Computed values

With rev-vdW-DF2//r2SCAN+rVV10, we obtain for (cyclopentadienyl)tris(dimethylamido)zirconium adsorbed on a full inhibitor layer of butanethiol (bound by BuSH → C4H9S* + ½ H2; 5.6 per nm²), less one molecule per cell, on clean TiN (100) facet (1.78 nm² of surface per supercell) (remark: not checked against measurements; its electronic state is in doubt; the reference layer relaxed to a lower form) a non-dissociative adsorption energy (negative if bound) of -0.54 eV.
Calculations on tetrakis(dimethylamido)hafnium adsorbed on a full inhibitor layer of isopropanol (bound by iPrOH → C3H7O* + ½ H2; 3.4 per nm²) on clean Cu(111) (1.48 nm² of surface per supercell) with rev-vdW-DF2//r2SCAN+rVV10 (remark: not checked against measurements) yield a non-dissociative adsorption energy (negative if bound) of -0.47 eV.
Calculations on HfCl4 adsorbed on a full inhibitor layer of butanethiol (bound by BuSH + OH* → C4H9S* + H2O; 3.8 per nm²) on hydroxylated monoclinic HfO2(-111), with 2.3 terminal OH and 2.3 bridging OH per nm² (1.31 nm² cell) with rev-vdW-DF2//r2SCAN+rVV10 (remark: not checked against measurements; it binds more strongly between the inhibitors) yield a non-dissociative adsorption energy (negative if bound) of -0.82 eV.
With optB88-vdW//r2SCAN+rVV10, we obtain for MoO2Cl2 adsorbed on a full inhibitor layer of (dimethylamino)trimethylsilane (bound by SiMe3(NMe2) → SiC3H9* + C2H6N*; 1.1 per nm²), less one molecule per cell, on (0001) face of ruthenium with atomic oxygen adsorbed in one of every four hcp hollows (2×2 periodicity) (1.76 nm² of surface per supercell) (remark: not checked against measurements) a non-dissociative adsorption energy (negative if bound) of -2.10 eV.